Calculated properties

PET-OMat-S (machine-learned potential) gives Os4FeGa5 (P4/mmm) a ΔEf of 0.08 eV per atom.
PET-MAD-S 1.6 (machine-learned potential) gives InAl3P3Sb (Pmm2) a ΔEf of -0.48 eV per atom.
hybrid DFT (HSE06) gives FeRbF6 (R-3m) a ΔEf of -2.10 eV per atom.
DFT-LDA gives NiSr2O3F (P4/nmm) (remark: doubtful: it includes the strain energy of another functional's geometry) a ΔEf of -2.76 eV per atom.
DFT (PBEsol) gives V2Ta3CN4 (P3m1) a ΔEf of -1.11 eV per atom.
PET-OMat-S (machine-learned potential) predicts that ordered Sr0.5Ca0.5AuAl (P-3m1) has a ΔEf of -0.63 eV per atom.
LAK gives MgPb3S3Se (R3m) (remark: doubtful: it includes the strain energy of another functional's geometry) a ΔEf of -0.87 eV per atom.
MACE-MPA-0 (machine-learned potential) predicts that Mn2WGe (P4/mmm) has a ΔEf of -0.04 eV per atom.
MACE-MPA-0 (machine-learned potential) gives Cu9Pd2Pt (I4/mmm) (ordering with I4/mmm symmetry, 56% of pairs unlike) a ΔEf of -0.12 eV per atom.
DFT (PBEsol) gives MoZr5Si4 (P4/m) a ΔEf of -0.90 eV per atom.
DFT (PBEsol) predicts that ordered Cd0.5Hg0.25Zn0.25Se0.25Te0.75 (Pmm2) has a ΔEf of -0.35 eV per atom.
HSE06+D3(BJ) gives Sn3VSSe7 (P3m1) a ΔEf of -0.52 eV per atom.
DFT (PBEsol) predicts that NaAuF4 (sodium tetrafluoroaurate(III)) (P4/mmm) has a ΔEf of -1.35 eV per atom.
DFT (r2SCAN) predicts that ZnLi4Hf (F-43m) has a ΔEf of 0.26 eV per atom.
DFT (r2SCAN) gives HfLiNaF6 (P312) a ΔEf of -3.73 eV per atom.
DFT (r2SCAN) predicts that Ni2FeAlC (P4/mmm) has a ΔEf of -0.17 eV per atom.
PET-OMat-S (machine-learned potential) gives Co3NiGe3Si (R3) a ΔEf of -0.28 eV per atom.
MS-B86bl gives cubic cesium hexaiodozirconate a ΔEf of -1.33 eV per atom.
PET-OMat-S (machine-learned potential) predicts that Hg4BeS5 (R3m) has a ΔEf of -0.21 eV per atom.
r2SCAN+SOC predicts that ZnPd2MgSr (I-4m2) has a ΔEf of -0.57 eV per atom.
MACE-MPA-0 (machine-learned potential) gives Fe5Te4 (I4/m) a ΔEf of -0.05 eV per atom.
N12 gives Co3PtNi2 (P3m1) (remark: doubtful: it includes the strain energy of another functional's geometry) a ΔEf of 0.05 eV per atom.
DFT (r2SCAN) gives Cr6Zr7 (R-3m) a ΔEf of 0.31 eV per atom.
mBEEF predicts that Y2SrH8 (P4/mmm) has a ΔEf of -0.50 eV per atom.
DFT (PBEsol) predicts that AlRhMnNb (F-43m) has a ΔEf of -0.50 eV per atom.
DFT-LDA predicts that AlCr3Mn2S8 (R-3m) (remark: doubtful: it includes the strain energy of another functional's geometry) has a ΔEf of -0.67 eV per atom.
vdW-DF-cx predicts that Bi2In8Ag (C2/m) (remark: doubtful: it includes the strain energy of another functional's geometry) has a ΔEf of 0.03 eV per atom.
DFT (r2SCAN) gives Pb3ZnSe2Te2 (Cmmm) a ΔEf of -0.48 eV per atom.
DFT (r2SCAN) gives Cs2AgBr7 (I4/mmm) a ΔEf of -1.10 eV per atom.
hybrid DFT (HSE06) gives In2Te3 (I41md) (remark: doubtful: it includes the strain energy of another functional's geometry) a ΔEf of -0.43 eV per atom. When In2Te3 (F-43m) is measured, the formation enthalpy is -47 kcal/mol (298 K).
DFT (PBEsol) gives CrV2C2 (Cmc21) a ΔEf of -0.45 eV per atom.
AM05 predicts that Co6FeNi (Cmmm) (remark: doubtful: it includes the strain energy of another functional's geometry) has a ΔEf of 0.02 eV per atom.